Simulation summary

Q: What does DFT-PBEsol give for SnPtS2SeTe (space group Pm, monoclinic) (2 + 2 superlattice)?
A: The mean bond length at the Pt site for 6-fold coordination is 2.498 Å and the mean bond length at the Sn site for 6-fold coordination is 2.698 Å.